Computed values

With PET-OMat-S (machine-learned potential), we obtain for CoMn$_{2}$S$_{4}$ (C2/m, monoclinic) (remark: not the ground state) a shear modulus (Hill average) of 60.95 GPa, a Young's modulus (Hill average) of 149.8 GPa, a highest zone-centre vibration of the computed cell of 373.6 cm⁻¹, a Poisson's ratio (Hill average) of 0.229, a longitudinal speed of sound in a polycrystal of 5.874 km/s and a transverse speed of sound in a polycrystal of 3.484 km/s.

Calculations on Sc$_{5}$PBi$_{3}$As (Imm2, orthorhombic) with PET-OMat-S (machine-learned potential) yield a shear modulus (Hill average) of 33.85 GPa, a Young's modulus (Hill average) of 87.09 GPa, a highest zone-centre vibration of the computed cell of 295.7 cm⁻¹, an energy of mixing from Sc5PBi4 and Sc5PAs4 in the Immm structure of 10.95 meV/atom, a Poisson's ratio (Hill average) of 0.286 and a longitudinal speed of sound in a polycrystal of 4.154 km/s.

With PET-OMAD-S (machine-learned potential), we obtain for La$_{2}$PtSe (P6$_{3}$/mmc, hexagonal) a shear modulus (Hill average) of 15.90 GPa, a Young's modulus (Hill average) of 44.39 GPa, an elastic constant C11 of 85.97 GPa, an elastic constant C12 of 59.72 GPa, an elastic constant C13 of 60.32 GPa and an elastic constant C33 of 115.6 GPa.

With SevenNet-l3i5 (machine-learned potential), we obtain for CdZn2SSe2 (Cm) a shear modulus (Hill average) of 18.90 GPa, a Young's modulus (Hill average) of 50.94 GPa, a Poisson's ratio (Hill average) of 0.348, a longitudinal speed of sound in a polycrystal of 4.053 km/s, a transverse speed of sound in a polycrystal of 1.958 km/s and an elastic Debye temperature of 226.2 K.